Ge dangling bond (backed by two Si and one Ge) with N in place of the Ge near the interface of SiO2 on relaxed Si0.5Ge0.5(001), 1.4 Å into the Si0.5Ge0.5 from interface 1; TASK (remark: one site in one model; one charge is only metastable; includes a wider rearrangement of the stack; the same calculation in HSE06 missed its lab check); (+2/+1) charge transition level above the VBM of Si0.5Ge0.5 -0.63 eV; (+2/0) charge transition level above the VBM of Si0.5Ge0.5 -1.11 eV; (+1/0) charge transition level above the VBM of Si0.5Ge0.5 -1.59 eV